First-principles data

When monoclinic CoPdNi4 (space group C2/m) (ε_[100] = -1.5%, uniaxial) is calculated with PBEsol, the cell parameter a is 10.63 Å, the unit cell dimension b is 2.546 Å, the c-axis lattice parameter is 5.086 Å, the density is 9.936 g/cm3, the mean nearest-neighbour distance is 2.451 Å and the smallest first-neighbour distance of palladium is 2.537 Å.

When triclinic ordered Hg0.5Zn0.5Se0.125S0.125Te0.75 (space group P1) ((001)-plane biaxial strain: +1.2%) is calculated with HSE06, the calculated bandgap is 0.6 eV.

We ran r2SCAN on tetragonal ordered Cd0.5Zn0.5Te (space group P-4m2) (ε_[110] = +2%, uniaxial) and found that its effective mass of electrons is 0.10 m_e.

We ran vdW-DF on tetragonal Sc3HfZn4 (space group P4/mmm) and found that its formation energy per atom is -0.4 eV/atom.

When tetragonal La2RhIn4Ge2 (space group I4/mmm) is calculated with rev-vdW-DF2 (remark: doubtful: it includes the strain energy of another functional's geometry), the formation energy per atom is -0.6 eV/atom.

When cubic LaCo2 (space group Fd-3m) (ferromagnetic) is calculated with PBEsol, the formation energy per atom is -0.1 eV/atom.

We ran PBEsol on Ta2W3Ti2 (space group R-3m) and found that its bulk modulus B is 220 GPa.

We ran rVV10 on 1T-platinum disulphide (+4.5% [11-20]/[0001] shear strain) (remark: doubtful: the gap is so narrow that the bands may be inverted) and found that its reciprocal of the direction-averaged inverse hole effective mass is 0.710 m_e.

When tetragonal Fr2AsOF5 (space group I4mm) (-2.4% strain along the [110] axis, no transverse cell relaxation) is calculated with HSE06 (remark: doubtful), the reciprocal of the direction-averaged inverse hole effective mass is 2.624 m_e.

We ran AK13 on tetragonal Ag2CoSnS4 (space group I-4) ((001)-plane biaxial strain: -1%) and found that its magnetic moment is 0.0 μB per atom.

When C9H7Bi3 (space group P-1) is calculated with BEEF-vdW, the calculated bandgap is 0.0 eV.

When hexagonal V2MoTiN4 (space group P-6m2) is calculated with r2SCAN, the bulk modulus B is 329 GPa.

When cubic MnRu2Li (space group Fm-3m) is calculated with PBEsol (remark: not the ground state), the bulk modulus B is 210 GPa.

When MnRe2O8 (space group P-3m1) is calculated with PBEsol+DMFT (remark: not the ground state), the calculated bandgap is 2.8 eV.

We ran TASK on triclinic C4H20Cl6Ir2O6 (space group P-1) (at p = 2 GPa) and found that its calculated bandgap is 2.7 eV.

We ran HSEsol on C28H24N2O4S4 (space group P-1) and found that its calculated bandgap is 1.8 eV.